First-principles data

Task: estimate the ωB97M-V//r2SCAN+rVV10 result for CO adsorbed on GaN(10-10), with one OH on each top Ga and one H on each top N (coverage 1.01 per nm², reacted: CHO2 (with OH from the surface, on Ga)) (remark: not checked against measurements; other products may be lower).
Answer: adsorption energy with surface reaction, referenced to the gas-phase molecule (exothermic negative) 0.06 eV